First-principles data

Si substituting for Sb in Ca3InNSb2 (Immm) (1 in 10) was studied in HISS, where its density of states within about 0.4 eV of the Fermi energy equals 0.213 states/eV per atom.
Within DFT-r2SCAN, Co3Si (Pm-3m, No. 221) is found to have a density of states within about 0.4 eV of the Fermi energy of 0.863 states/eV per atom, a spin polarisation in the vicinity of the Fermi level of -50.53 % and a largest local spin magnetic moment μ_spin of 1.573 μ_B.
Within mBEEF, N substituting for S (site 1 of 2) in Y4CS3 (I4/mmm) (1 in 12) is found to have a density of states within about 0.4 eV of the Fermi energy of 0.260 states/eV per atom.
A neutral N interstitial defect (N_i) in BaRh6Ge4 (P-6m2, No. 187) (33-atom cell) was studied in r2SCAN+SOC, where its density of states within about 0.4 eV of the Fermi energy equals 0.388 states/eV per atom.
V6NiP (P3) was studied in DFT-PBEsol, where its density of states within about 0.4 eV of the Fermi energy equals 1.103 states/eV per atom.
Within DFT-r2SCAN, SrY3Au4Al4 (Pm) is found to have a density of states within about 0.4 eV of the Fermi energy of 0.506 states/eV per atom and an energy relative to the composition-weighted average of SrAuAl and YAuAl in their Pnma forms of 23.96 meV atom⁻¹.
A neutral N vacancy in Ba3SnN (P63/mmc) (30-atom cell) was studied in optPBE-vdW, where its density of states within about 0.4 eV of the Fermi energy equals 0.756 states/eV per atom.
Within DFT-r2SCAN, Cd substituting for Zn in Hf3PtCu2Zn3 (P-62m) (11.1% Cd) is found to have a density of states within about 0.4 eV of the Fermi energy of 0.637 states/eV per atom.